Compound	Space group	System	Theory	Remark	Result
MnFe	P4/mmm	-	DFT (PBEsol)	doubtful	electronic density of states near the Fermi level (within about 0.2 eV) 1.503 states/eV per atom; Fermi velocity averaged over the Fermi surface 3.208 10⁵ m/s
delta-titanium(III) nitride(110) surface	-	13.5 Å thick film	DFT (PBE)	-	electronic density of states near the Fermi level (within about 0.2 eV) 0.441 states/eV per atom
orthorhombic ordered W<sub>0.5</sub>Mo<sub>0.5</sub>Si<sub>2</sub>(010) surface	Pmmn, No. 59	11.8 Å thick film	PET-OMat-S (machine-learned potential)	-	surface energy 2.2 J/m²
monoclinic Co<sub>2</sub>Cu	P2/m, No. 10	-	DFT (PBE)	-	electronic density of states near the Fermi level (within about 0.2 eV) 1.083 states/eV per atom; electron spin polarization in an energy window around E<sub>F</sub> -70.79 %; maximum local spin moment 1.647 μ_B
tetragonal Zn<sub>3</sub>STe<sub>2</sub>	I-4m2, No. 119	-	Stillinger-Weber (force field)	-	bulk modulus 77 GPa
monoclinic ordered AlP<sub>0.25</sub>As<sub>0.25</sub>Sb<sub>0.5</sub>	Cm, No. 8	-	HSE06 hybrid DFT	-	computed E<sub>gap</sub> 1.1 eV
monoclinic ordered In<sub>0.8</sub>Ga<sub>0.2</sub>P<sub>0.6</sub>As<sub>0.4</sub>	Cm, No. 8	-	r2SCAN meta-GGA	-	computed largest energy gap near the Fermi level 0.239 eV; computed E<sub>LUMO</sub> − E<sub>HOMO</sub> 0.239 eV
thortveitite-type YPS(110) surface	-	5.4 Å thick film	vdW-DF-cx	-	electron affinity 2.2 eV
monoclinic InGa<sub>2</sub>Al<sub>3</sub>P<sub>6</sub>	Cm, No. 8	-	rev-vdW-DF2	-	hole effective mass (harmonic mean over directions) 0.269 m0
hexagonal W<sub>2</sub>AlN(10-10) surface	P6<sub>3</sub>/mmc, No. 194	7.4 Å thick film	r2SCAN meta-GGA	-	electronic density of states near the Fermi level (within about 0.2 eV) 0.556 states/eV per atom
monoclinic ordered Ta<sub>0.75</sub>Nb<sub>0.25</sub>N	C2, No. 5	-	DFT-LDA	doubtful: it includes the strain energy of another functional's geometry	mixing energy relative to NbN and TaN in the I41md structure -2.402 meV per atom
Ta2NbW3C5	P1	-	DFT (PBEsol)	-	average volume per atom 11 Å³ per atom